{"compound": "cubic GaCo7", "space_group": "Fm-3m", "system": "point defect Si_Ga, substitution level 1/4", "method": "DFT-PBEsol", "remark": "doubtful", "cell spin magnetic moment [Bohr magnetons]": 38.69}
{"compound": "wurtzite MgTe", "space_group": "P63mc", "system": "Ge substituting for Te, 1 in 18", "method": "mTASK", "cell spin magnetic moment [Bohr magnetons]": 1.978, "max. atomic spin moment m_s [Bohr magnetons]": 0.669}